Simulation summary

When hexagonal Ti₅Sn₄ (space group P6₃/mcm) is calculated with GGA-PBEsol, the cell volume per atom is 18.5 Å^3/atom.

When rhombohedral barium cerium oxide (space group R-3c) is calculated with r2SCAN+rVV10, the calculated band gap E_g is 2.54 eV. Measurements on BaCeO3 (Pnma) find an optical gap of 3.1 eV (powder, onset of absorption edge, air-annealed, optical transmission).

When the (20-21) surface of Ti3Rh2In3 (space group P-62m) is calculated with r²SCAN, the E_surf is 1.56 J m-2.

We ran r²SCAN on tetragonal Pt₈Cu (space group I4/mmm) and found that its mass density is 20.09 g cm⁻³, its E_compound − E_competing phases is 15 meV atom⁻¹, its cohesive energy (E_coh) is 5.52 eV atom⁻¹ and its electronic density of states at the Fermi level N(E_F) is 1.08 per eV per atom.

When a (100)-oriented surface of tetragonal Dy₅Zn₃ (space group I4/mcm) is calculated with r²SCAN, the E_surf is 1.19 J m-2.

When the (101) surface of NbNi2B2 (space group Pmmn) is calculated with r²SCAN, the WF is 4.89 eV.

We ran r²SCAN on Ni2As (space group Cmc21) and found that its heat of formation is -0.24 eV atom⁻¹.

When tetragonal Zn₂GeSe₄ (space group I-42m) is calculated with HSE, the calculated direct band gap is 2.55 eV, the calculated band gap including spin-orbit coupling is 2.42 eV, the mass density is 4.93 g cm⁻³ and the E_compound − E_competing phases is 20 meV atom⁻¹.

When trigonal NiGa₂Se₄ (space group P-3m1) is calculated with r²SCAN, the net magnetic moment μ is 0.00 μ_B/atom.

We ran r²SCAN on monoclinic BaMn₂O₄ (space group P2₁/m) and found that its mass density is 5.33 g cm⁻³, its E_compound − E_competing phases is 22 meV atom⁻¹ and its cohesive energy (E_coh) is 5.25 eV atom⁻¹.

We ran r²SCAN on trigonal ScPd₂In₂ (space group P-3m1) and found that its net magnetic moment μ is 0.00 μ_B/atom.

When orthorhombic ordered MgSn₀.₅Ge₀.₅N₂ (space group Pmn2₁) is calculated with evGW0, the calculated band gap E_g is 3.28 eV.

We ran r2SCAN+rVV10 on tetragonal Ba₂CuO₂Cl₂ (space group I4/mmm) and found that its mass density is 5.35 g cm⁻³, its E_compound − E_competing phases is -3 meV atom⁻¹ and its cohesive energy (E_coh) is 4.84 eV atom⁻¹.

When GeTe2 (space group Fdd2) (against: water) is calculated with G0W0@r2SCAN, the calculated fundamental band gap from G₀W₀ is 1.47 eV. When GeTe2 (phase not stated) is measured, the optical gap is 0.82 eV (film, annealed at 100 °C, partly crystallised, Tauc plot).

We ran r2SCAN+rVV10 on Y2MgTe4 (space group Imma) and found that its heat of formation is -1.45 eV atom⁻¹.

When tetragonal CaFePH (space group P4/nmm) is calculated with r²SCAN, the modulus of rigidity is 49 GPa and the elastic modulus is 116 GPa.

When a (001)-oriented surface of tetragonal TaCo₂Al₅ (space group I4/mmm) (ISPIN = 1) is calculated with r²SCAN, the E_surf is 2.17 J m-2.

We ran r²SCAN on a (01-12)-oriented surface of rhombohedral Lu₂Co₃Al (space group R-3m) and found that its E_surf is 1.78 J m-2.

We ran r²SCAN on a (111)-oriented surface of orthorhombic V₃MnIr₄ (space group Cmmm) and found that its WF is 4.56 eV.

We ran r²SCAN on C14 FeBe2 (space group P63/mmc) and found that its bulk modulus B is 155 GPa.

We ran r²SCAN on rhombohedral Pt₉Ag₁₇Al (space group R3m) and found that its bulk modulus B is 148 GPa.

When orthorhombic CrPt₂ (space group Cmmm) is calculated with r²SCAN, the bulk modulus B is 220 GPa.

We ran BEEF-vdW, on RPBE's structures on a (111)-oriented surface of cubic Zr₄Co₂N (space group Fd-3m) and found that its adsorption energy ΔE_O calculated with the BEEF-vdW functional is -2.85 eV.

We ran r²SCAN on the (11-2) surface of Cs24Pr7ScO24 (space group Cm) (remark: perhaps lowered by a distortion) and found that its E_surf is 0.23 J m-2.